## Fe₁₁Ru₅ (No. 123)
r²SCAN results
shear modulus: 95 GPa
Young's modulus: 247 GPa